Calculated properties

DLPNO-CCSD(T)/CBS//B3LYP-D4 plus ωB97M-V/SMD solvation run on the aqueous cleavage of the Si-H bond of Si(OSiH3)2(SiH3)-H (a cluster model of silicon's native oxide) by F⁻, 3 further explicit waters, etchant at 1 mol/L, associative path (remark: this method missed its lab check; the change with temperature is unreliable) finished: log10(k_Eyring/s⁻¹) per bond at 80 °C with 1 mol/L etchant = -1.2
r2SCAN-D4/SMD//B3LYP-D4 run on aqueous-phase silicon–nitrogen bond scission by OH⁻ in silicon oxynitride modeled as the Si(OSiH₃)(NH₂)₂-NHSiH₃ cluster, 3 further explicit waters, etchant at 1 mol/L, associative path (remark: this method missed its lab check; the change with temperature is unreliable; ωB97M-V's Si-N barriers are far below those from measured etch rates) finished: log10(k_Eyring/s⁻¹) per bond at 80 °C with 1 mol/L etchant = 3.6
LC-ωPBE-D3(BJ)/SMD//B3LYP-D4 run on Si etch reaction in which HF(aq) and H₃O⁺(aq) cleave the Si-Si bond of the model cluster Si(SiH₃)(OH)₂-SiH₃, 3 further explicit waters, etchant at 1 mol/L, its parts already together, associative path (remark: this method missed its lab check; the change with temperature is unreliable) finished: base-10 logarithm of the per-bond Eyring rate in s⁻¹ at 80 °C and a pre-associated etchant concentration of 1 mol L⁻¹ = -5.2
r2SCAN-D4/SMD//B3LYP-D4 run on aqueous cleavage of the Si-O bond of Si(OSi(OH)3)2F-OSi(OH)3 (a cluster model of SiO2) by acid hydrolysis with H3O⁺, 3 further explicit waters, etchant at 1 mol/L, associative path (remark: this method missed its lab check; the change with temperature is unreliable; probably too high, as the hydronium must stay beside the bond) finished: log10(k_Eyring/s⁻¹) per bond at 80 °C with 1 mol/L etchant = -1.6, log10(k_Eyring/s⁻¹) per bond at 160 °C with 1 mol/L etchant = -1.0
LC-ωPBE-D3(BJ)/SMD//B3LYP-D4 run on Ge–O scission in Ge(OH)₃-OH by HF(aq), 3 further explicit waters, etchant at 1 mol/L, associative path (remark: this method missed its lab check; the change with temperature is unreliable) finished: log10(k_Eyring/s⁻¹) per bond at 80 °C with 1 mol/L etchant = 5.0
r2SCAN-D4/SMD//B3LYP-D4 run on aqueous cleavage of the Si-O bond of Si(CH2CH2CF3)(OH)2-OSiH3 (a cluster model of a low-k film or a silane's monolayer) by F⁻, 3 further explicit waters, etchant at 1 mol/L, associative path (remark: this method missed its lab check; the change with temperature is unreliable) finished: log10(k_Eyring/s⁻¹) per bond at 80 °C with 1 mol/L etchant = 2.4
PBE0-D3(BJ)/SMD//B3LYP-D4 run on aqueous-phase Si–C scission by HF in the SiF₃-CH₂SiH₃ cluster model of SiC or SiCO, 3 further explicit waters, etchant at 1 mol/L, associative path (remark: this method missed its lab check; the change with temperature is unreliable) finished: log10(k_Eyring/s⁻¹) per bond at 80 °C with 1 mol/L etchant = -9.2
LC-ωPBE-D3(BJ)/SMD//B3LYP-D4 run on the aqueous oxidation of the Si-Si bond of SiH-Si at a corner of a ten-atom cage cut from silicon and capped with H, as on a (111) face (a cluster model of silicon) by peracetic acid, 3 further explicit waters, etchant at 1 mol/L, one-step oxidation (remark: this method missed its lab check; the change with temperature is unreliable) finished: log10(k_Eyring/s⁻¹) per bond at 80 °C with 1 mol/L etchant = -9.7
ωB97M-V/C-PCM//B3LYP-D4 run on OH⁻-mediated Si–N bond scission in the SiCN model cluster Si(CH₂SiH₃)(OH)₂-NHSiH₃ in water, 3 further explicit waters, etchant at 1 mol/L, associative path (remark: this method missed its lab check; the change with temperature is unreliable; ωB97M-V's Si-N barriers are far below those from measured etch rates) finished: log10(k_Eyring/s⁻¹) per bond at 80 °C with 1 mol/L etchant = 1.9
LC-ωPBE-D3(BJ)/SMD//B3LYP-D4 run on reaction of HF₂⁻(aq) with the low-k SiOCH model cluster Si(OSiH₃)₂(OH)-CH₃ that cleaves the Si–C bond, 3 further explicit waters, etchant at 1 mol/L, associative path (remark: this method missed its lab check; the change with temperature is unreliable) finished: log10(k_Eyring/s⁻¹) per bond at 80 °C with 1 mol/L etchant = -13.2
DLPNO-CCSD(T)/CBS//B3LYP-D4 plus ωB97M-V/SMD solvation run on Si–Si oxidation by HO₂⁻(aq) in silicon modeled as the SiH₂(OH)-SiH₂SiH₃ cluster, 3 further explicit waters, etchant at 1 mol/L, multistep oxidation (remark: this method missed its lab check; the change with temperature is unreliable) finished: log10(k_Eyring/s⁻¹) per bond at 80 °C with 1 mol/L etchant = 8.3
r2SCAN-D4/SMD//B3LYP-D4 run on the aqueous cleavage of the Si-O bond of Si(OH)3-OSi(OH)3 (a cluster model of SiO2) by HF2⁻, 4 further explicit waters, etchant at 1 mol/L, associative path (remark: this method missed its lab check; the change with temperature is unreliable) finished: log10(k_Eyring/s⁻¹) per bond at 80 °C with 1 mol/L etchant = 6.2
r2SCAN-D4/SMD//B3LYP-D4 run on Si(CH₃)₃–OSiH₃ + NH₃ (aqueous Si–O cleavage, low-k organosilicate cluster model), 3 further explicit waters, etchant at 1 mol/L, associative path (remark: this method missed its lab check; the change with temperature is unreliable) finished: log10(k_Eyring/s⁻¹) per bond at 80 °C with 1 mol/L etchant = -4.5
PBE0-D3(BJ)/SMD//B3LYP-D4 run on rupture of the Zr–O linkage of Zr(OH)₃–OSi(OH)₃ (a molecular model of zirconium silicate) on reaction with HF in water, 3 further explicit waters, etchant at 1 mol/L, a path on which the metal first binds the new group (remark: this method missed its lab check; the change with temperature is unreliable; the metal has fewer neighbors than in many solids, so may react far more easily than its film; the metal may hold too few waters; ωB97M-V's barriers on metals are below measured ones; forms with a further bridge, which can be much lower, were left out) finished: log10(k_Eyring/s⁻¹) per bond at 80 °C with 1 mol/L etchant = 5.5
ωB97M-V/C-PCM//B3LYP-D4 run on Si–Si bond cleavage in the SiGe cluster model SiH₂(OH)-Si(SiH₃)₂GeH₃ by OH⁻ in aqueous solution, 3 further explicit waters, etchant at 1 mol/L, associative path (remark: this method missed its lab check; the change with temperature is unreliable) finished: log10(k_Eyring/s⁻¹) per bond at 80 °C with 1 mol/L etchant = 5.3
PBE0-D3(BJ)/SMD//B3LYP-D4 run on Si(OH)₃–CH₃ + H₃PO₄ (aqueous Si–C cleavage, low-k organosilicate cluster model), 3 further explicit waters, etchant at 1 mol/L, dissociative path (remark: this method missed its lab check; the change with temperature is unreliable) finished: log10(k_Eyring/s⁻¹) per bond at 80 °C with 1 mol/L etchant = -12.3, log10(k_Eyring/s⁻¹) per bond at 160 °C with 1 mol/L etchant = -9.6
r2SCAN-D4/SMD//B3LYP-D4 run on Ge cluster model GeH₂(OH)-GeH₃ undergoing Ge-Ge oxidation by peroxyacetic acid in water, 3 further explicit waters, etchant at 1 mol/L, multistep oxidation (remark: this method missed its lab check; the change with temperature is unreliable; B3LYP-D4 and ωB97M-V disagree, so the saddle may be misplaced; ωB97M-V's barriers for Ge and SiGe are far above those from measured etch rates) finished: log10(k_Eyring/s⁻¹) per bond at 80 °C with 1 mol/L etchant = 1.8
r2SCAN-D4/SMD//B3LYP-D4 run on aqueous cleavage of the Si-O bond of Si(OH)-O at a corner of the cube Si8O12, whose other corners bear H (a cluster model of SiO2) by water, 3 further explicit waters, in pure water, associative path (remark: this method missed its lab check; the change with temperature is unreliable) finished: decadic logarithm of the Eyring–Polanyi rate per bond in s⁻¹ at 80 °C in neat water = -1.5, decadic logarithm of the Eyring–Polanyi rate per bond in s⁻¹ at 160 °C in neat water = -0.6
ωB97M-V/C-PCM//B3LYP-D4 run on In(OH)₂(H₂O)-PH₂ + Cl₂ reaction in water (In–P bond oxidation, cluster model of InP), 3 further explicit waters, etchant at 1 mol/L, multistep oxidation (remark: this method missed its lab check; the change with temperature is unreliable; rough, as its top isn't a saddle; the metal has fewer neighbors than in many solids, so may react far more easily than its film; the metal may hold too few waters; ωB97M-V's barriers on metals are below measured ones) finished: log10(k_Eyring/s⁻¹) per bond at 80 °C with 1 mol/L etchant = 11.5
LC-ωPBE-D3(BJ)/SMD//B3LYP-D4 run on aqueous cleavage of the Si-O bond of Si(OH)2-O in the ring Si(OH)2O(SiH2O)3 (a cluster model of SiO2) by HF with H3O⁺, 3 further explicit waters, etchant at 1 mol/L, its parts already together, associative path (remark: this method missed its lab check; the change with temperature is unreliable) finished: base-10 logarithm of the per-bond Eyring rate in s⁻¹ at 80 °C and a pre-associated etchant concentration of 1 mol L⁻¹ = 1.6
PBE0-D3(BJ)/SMD//B3LYP-D4 run on aqueous cleavage of the Si-O bond of SiF3-OSO2OH (a cluster model of SiO2 in sulfuric acid) by HF, 3 further explicit waters, etchant at 1 mol/L, associative path (remark: this method missed its lab check; the change with temperature is unreliable) finished: log10(k_Eyring/s⁻¹) per bond at 80 °C with 1 mol/L etchant = 9.3
LC-ωPBE-D3(BJ)/SMD//B3LYP-D4 run on hydrolysis of the Ge-Ge bond in GeH(GeH₃)(OH)-GeH₃ (a cluster model of germanium) in aqueous solution, 3 further explicit waters, in pure water, direct path with no adduct (remark: this method missed its lab check; the change with temperature is unreliable; ωB97M-V's barriers for Ge and SiGe are far above those from measured etch rates) finished: decadic logarithm of the Eyring–Polanyi rate per bond in s⁻¹ at 80 °C in neat water = -11.4, decadic logarithm of the Eyring–Polanyi rate per bond in s⁻¹ at 160 °C in neat water = -8.4
DLPNO-CCSD(T)/CBS//B3LYP-D4 plus ωB97M-V/SMD solvation run on the aqueous cleavage of the Si-O bond of Si(OH)2-O in the ring Si(OH)2O(SiH2O) (a cluster model of strained SiO2) by HF, 3 further explicit waters, etchant at 1 mol/L, associative path (remark: this method missed its lab check; the change with temperature is unreliable) finished: log10(k_Eyring/s⁻¹) per bond at 80 °C with 1 mol/L etchant = 6.0
PBE0-D3(BJ)/SMD//B3LYP-D4 run on Ge(GeH₃)(SiH₃)(OH)-SiH₃ + H₂O₂ reaction in water (Ge–Si bond oxidation, cluster model of SiGe), 3 further explicit waters, etchant at 1 mol/L, multistep oxidation (remark: this method missed its lab check; the change with temperature is unreliable; ωB97M-V's barriers for Ge and SiGe are far above those from measured etch rates) finished: log10(k_Eyring/s⁻¹) per bond at 80 °C with 1 mol/L etchant = -0.5